Q: What does r2SCAN give for Cd8 S1 Se7 in F-43m, no. 216?
A: The ε_∞ (polaron model input) is 6.43, the zero-frequency permittivity ε(0) used in polaron modelling is 10.0 and the average LO phonon energy is 26 meV.

Q: What does r2SCAN give for Cd1 Mg1 P4 Si2 in I-4, no. 82?
A: The ε_∞ (polaron model input) is 8.64, the zero-frequency permittivity ε(0) used in polaron modelling is 11.0 and the average LO phonon energy is 48 meV.

Q: What does perturbation theory for the dielectric response (r2SCAN) give for S1 Sb2 Se2 in Pnma, no. 62?
A: The ε_∞ (polaron model input) is 12.60.

Task: estimate the r2SCAN result for K1 P1 in P2_12_12_1, no. 19.
Answer: ε_∞ (polaron model input) 5.69, zero-frequency permittivity ε(0) used in polaron modelling 9.6 and average LO phonon energy 19 meV

Task: estimate the r2SCAN result for β-Na2U2O7.
Answer: ε_∞ (polaron model input) 4.03